Computed values

## Zr₃AlC₂ MAX phase, Zr-site Ti (Ti_Zr) (3-fold site), 1 out of 24
PET-OMAD-S (machine-learned potential) results
substitution energy E_sub: 0.07 eV

## orthorhombic La₂Zn₃GaGe₄ (space group C222), La-site Sr (Sr_La), 1 out of 6
GAM results
remark: doubtful: it includes the strain energy of another functional's geometry
substitution energy E_sub: 0.80 eV

## orthorhombic Ca₃La₃Sn₄ (space group Amm2), La-site Zr (Zr_La) (site 1 of 2), 1 out of 9
BEEF-vdW results
remark: doubtful: it includes the strain energy of another functional's geometry
substitution energy E_sub: 1.55 eV

## tetragonal Au₅Zn₄Al (space group P4/mmm), Zn-site Ni (Ni_Zn) (next to 1 Al, 8 Au and 5 Zn), 1 out of 16
r²SCAN+rVV10 results
substitution energy E_sub: 0.21 eV